Calculated properties

PBEsol ΔSCF on r²SCAN+rVV10 geometries run on hydroxylated α-cristobalite SiO₂(101) (single silanols, 4.9 OH/nm²), O atom (in C5MoO5; bonded to C) of the adsorbed product of the step Mo(CO)6 → Mo(CO)5* + CO, adsorption density 0.61 nm⁻² (remark: not checked against measurements; the product may have lower forms) finished: core-level O 1s binding-energy shift (relative to O bonded to C in gaseous hexacarbonylmolybdenum) = -1.75 eV
LAK ΔSCF on r²SCAN geometries run on amorphous In-Ga oxide (In:Ga = 3:1), O atom (neighbours In at 2.04 Å (which has 5 O), In at 2.13 Å (6 O), In at 2.14 Å (6 O), Ga at 2.34 Å (4 O); 2.54 Å from the defect) at an O vacancy holding two H (charge 0; as two H on metals; the missing O was bonded to 1 In and 2 Ga; nearest metals Ga at 1.9 Å, Ga at 2.0 Å, In at 2.3 Å, In at 3.2 Å and Ga at 3.2 Å) (remark: not checked against measurements; a learned potential made the glass) finished: O 1s binding energy relative to the average for oxygen in the defect-free film = -0.14 eV
PBEsol ΔSCF on r²SCAN+rVV10 geometries run on bare W(110) slab, O atom (bonded to 3 W of the surface) of reacted N2O (split into N2 (on W) and O (on W)), adsorption density 0.88 nm⁻² (remark: not checked against measurements; other products may be lower) finished: O 1s binding energy shift relative to O bonded to N in gas-phase N₂O (work function of the adsorbate-free surface added) = -6.10 eV
HSE06 ΔSCF on r²SCAN geometries run on amorphous In-Ga-O with In:Ga = 1:1, O atom (neighbours Ga at 2.02 Å (which has 5 O), In at 2.17 Å (5 O), In at 2.19 Å (6 O), Ga at 2.27 Å (4 O); 2.37 Å from the defect) at an O vacancy (charge 0; the missing O was bonded to 3 In and 1 Ga; nearest metals Ga at 1.8 Å, In at 1.8 Å, In at 2.2 Å, In at 2.5 Å and Ga at 3.3 Å) (remark: not checked against measurements; a learned potential made the glass) finished: O 1s binding energy relative to the average for oxygen in the defect-free film = -0.03 eV
r²SCAN ΔSCF run on 4H-SiC, substitutional oxygen on the carbon site next to substitutional oxygen on the carbon site, 4H polytype, charge 0, on the C site with 4 Si at 1.88 to 1.90 Å, atom: O with 2 Si at 1.67 to 1.72 Å, part of the defect (remark: such values missed their lab check) finished: O 1s binding energy minus that of oxygen substituting for carbon in charge state +2 = -3.02 eV, initial-state contribution to the O 1s core-level shift relative to substitutional O on the C site in charge state +2 = -3.47 eV, final-state component of the O 1s CLS (vs. O_C with q = +2) = 0.45 eV
PBEsol ΔSCF on r²SCAN geometries run on baddeleyite-type HfO₂, substitutional selenium on the oxygen site, charge 0, on the O site with 3 Hf at 2.04 to 2.14 Å, atom: O with 4 Hf at 2.06 to 2.26 Å, 4.3 Å from the defect (remark: such values missed their lab check) finished: O 1s core-level shift relative to the same site in the perfect crystal = 0.33 eV, O 1s binding energy minus its site-averaged value in the defect-free lattice = 0.57 eV
LAK ΔSCF on r²SCAN geometries run on am-InGaZnO₄, O atom (neighbours Ga at 1.86 Å (which has 4 O), Zn at 2.03 Å (5 O), Zn at 2.05 Å (4 O), In at 2.21 Å (5 O); 2.35 Å from the defect) at interstitial H (charge -1; as H on metal; nearest metals Zn at 1.7 Å, In at 1.8 Å, Zn at 2.8 Å, In at 2.8 Å and Ga at 2.9 Å) (remark: not checked against measurements; a learned potential made the glass; usually not the lowest form at this charge; without the cell's charged background, about 0.2 eV higher per unit of positive charge) finished: O 1s binding energy relative to the average for oxygen in the defect-free film = 0.17 eV
r²SCAN ΔSCF run on monoclinic ZrO₂ [P2₁/c, #14], substitutional carbon on the oxygen site, charge -2, on the O site with 4 Zr at 2.15 to 2.27 Å, atom: O with 3 Zr at 2.01 to 2.19 Å, 2.6 Å from the defect (remark: such values missed their lab check) finished: O 1s core-level shift relative to the same site in the perfect crystal = -0.64 eV, O 1s binding energy minus its site-averaged value in the defect-free lattice = -0.87 eV, initial-state O 1s binding-energy shift with respect to the corresponding site in the pristine crystal = -0.56 eV, screening contribution to the O 1s binding-energy shift with respect to the corresponding site in the pristine crystal = -0.08 eV
r²SCAN ΔSCF run on wurtzite ZnO [P6₃mc, #186], substitutional arsenic on the zinc site, charge +1, atom: O with 1 As at 1.84 Å and 3 Zn at 2.07 to 2.13 Å, 1.8 Å from the defect (remark: such values missed their lab check) finished: O 1s core-electron binding energy shift (ΔCEBE) relative to the pristine lattice = 1.42 eV, O 1s BE shift due to initial-state effects, relative to the perfect lattice = 1.65 eV, final-state contribution to the O 1s core-level shift relative to the perfect crystal = -0.23 eV
r²SCAN ΔSCF on HSE06 geometries run on a-Al₂O₃-coated a-InGaZnO₄, O atom (bonded to 1 Ga at 1.85 Å and 2 Zn at 1.90 to 1.95 Å; 4.6 Å from the defect's centre; 1.7 Å into the amorphous InGaZnO4 from the interface) at an O vacancy with added N (charge -1; 2.5 Å into the amorphous InGaZnO4 from the interface) in a stack (remark: atoms' shifts narrowly missed their lab check; one small model of the interface; includes a wider rearrangement of the stack) finished: O 1s BE shift (reference: mean peak position inside the amorphous InGaZnO₄, defect absent) = -0.69 eV
r²SCAN ΔSCF on HSE06 geometries run on SiO₂/Si(001) (biaxial strain: 1.5%, compressive), O atom (bonded to 2 Si at 1.61 to 1.68 Å with an angle of 131°; 3.1 Å from the defect's centre; 1.5 Å into the amorphous SiO2 from the interface) at a Si dangling bond (backed by three Si, a centre of the Pb family) (charge -1; 0.7 Å into the Si from the interface) in a stack (remark: atoms' shifts narrowly missed their lab check; one small model of the interface) finished: ΔE_B(O 1s) relative to the same atom in the defect-free system = -0.67 eV
PBEsol ΔSCF on HSE06 geometries run on atomistic model 2 of the all-amorphous SiO₂-on-InGaZnO₄ stack, O atom (bonded to 1 Ga at 1.89 Å, 1 Zn at 2.19 Å and 2 In at 2.22 to 2.25 Å; 6.9 Å into the amorphous InGaZnO4 from the interface) in a stack (remark: atoms' shifts narrowly missed their lab check; one small model of the interface) finished: core-level shift (CLS) of O 1s from its mean binding energy at interior sites of the amorphous InGaZnO₄ = -0.16 eV, initial-state O 1s core-level shift with respect to the average line position inside the a-InGaZnO₄ = 0.00 eV, final-state contribution to the O 1s core-level shift relative to the mean line inside the amorphous InGaZnO₄ = -0.16 eV